Zn2P4O12·8H2O [P-1] | DFT (r2SCAN) | C11 74.6 GPa | C12 27.7 GPa | C13 20.8 GPa | C22 59.1 GPa | C23 33.3 GPa | C33 55.2 GPa
SrFeN3 [Cmcm] | DFT (r2SCAN) (remark: elastically unstable) | C11 229 GPa | C12 63.8 GPa | C13 33.1 GPa | C22 147 GPa | C23 49.6 GPa | C33 138 GPa
LaMoGe3 [P63/mmc] | DFT (r2SCAN) | C11 228 GPa | C12 74.3 GPa | C13 61.8 GPa | C33 203 GPa | C44 74.1 GPa
Ti2Mo6Al [C2/m] | DFT (r2SCAN) | C44 73.3 GPa | C55 80.4 GPa | C66 71.8 GPa | C15 -9.8 GPa | C25 -3.5 GPa | C35 7.1 GPa
BaPdPtAl [R3m] | DFT (r2SCAN) | C11 112 GPa | C12 49.7 GPa | C13 42.9 GPa | C33 92.0 GPa | C44 20.3 GPa | C14 0.9 GPa
In2SbTe [P4/mmm] | r2SCAN+rVV10 | C11 89.4 GPa | C12 52.1 GPa | C13 24.7 GPa | C33 117 GPa | C44 23.8 GPa | C66 43.5 GPa
Mg2Rh3Sn [Cmmm] | DFT (r2SCAN) | C44 95.9 GPa | C55 89.5 GPa | C66 70.3 GPa
Dy2B4C [Immm] | DFT (r2SCAN) | C11 357 GPa | C12 35.1 GPa | C13 104 GPa | C22 458 GPa | C23 57.8 GPa | C33 318 GPa
artroeite (PbAl(OH)2F3) | r2SCAN+rVV10 | C24 0.1 GPa | C25 1.6 GPa | C26 10.4 GPa | C34 1.3 GPa | C35 9.7 GPa | C36 4.8 GPa
C4H5N3I2 [P-1] | r2SCAN+rVV10 | C45 -0.4 GPa | C46 0.0 GPa | C56 0.1 GPa
BaCoRuAs2 [I-4m2] | DFT (r2SCAN) | C11 173 GPa | C12 56.5 GPa | C13 56.7 GPa | C33 110 GPa | C44 39.3 GPa | C66 74.7 GPa
BaZnGa [C2/m] | DFT (r2SCAN) | C11 54.8 GPa | C12 21.8 GPa | C13 23.2 GPa | C22 73.5 GPa | C23 13.4 GPa | C33 48.6 GPa
Ti4CuGa5 [P4/m] | DFT (r2SCAN) | C11 209 GPa | C12 80.6 GPa | C13 93.9 GPa | C33 189 GPa | C44 95.0 GPa | C66 64.9 GPa
Hf2ON2 [P1] | DFT (r2SCAN) | C11 378 GPa | C12 150 GPa | C13 151 GPa | C22 374 GPa | C23 151 GPa | C33 373 GPa
LaOBr [P4/nmm] | DFT (r2SCAN) | C11 129 GPa | C12 45.9 GPa | C13 34.8 GPa | C33 27.5 GPa | C44 32.0 GPa | C66 55.0 GPa
Sr2PdPtSn4 [Amm2] | DFT (r2SCAN) | C11 93.9 GPa | C12 67.5 GPa | C13 31.1 GPa | C22 119 GPa | C23 40.2 GPa | C33 67.9 GPa
SrFe(CO3)2 [P-1] | r2SCAN+U | C11 181 GPa | C12 78.5 GPa | C13 67.2 GPa | C22 162 GPa | C23 65.6 GPa | C33 92.9 GPa
La6CS5 [C2/m] | DFT (r2SCAN) | C44 64.1 GPa | C55 65.1 GPa | C66 48.9 GPa | C15 -23.4 GPa | C25 23.8 GPa | C35 0.3 GPa
MgFeAlO4 [P4122] | r2SCAN+U | C11 344 GPa | C12 100 GPa | C13 152 GPa | C33 281 GPa | C44 123 GPa | C66 70.2 GPa
Cu3SiSeS3 [Cm] | DFT (r2SCAN) | C11 138 GPa | C12 46.0 GPa | C13 72.9 GPa | C22 133 GPa | C23 74.2 GPa | C33 117 GPa
Ag2GeTeS2 [Imm2] | r2SCAN+rVV10 | C11 78.0 GPa | C12 39.9 GPa | C13 49.8 GPa | C22 80.4 GPa | C23 50.3 GPa | C33 69.2 GPa
Ba3HfTa4O15 [Pc] | DFT (r2SCAN) | C46 -1.0 GPa
Y2RhGa2 [C2/m] | DFT (r2SCAN) | C11 128 GPa | C12 71.3 GPa | C13 49.0 GPa | C22 131 GPa | C23 75.0 GPa | C33 148 GPa
bikitaite (Li2Al2Si4O11(OH)2·H2O) [P1] | DFT (r2SCAN) | C11 116 GPa | C12 12.7 GPa | C13 24.0 GPa | C22 120 GPa | C23 30.5 GPa | C33 97.7 GPa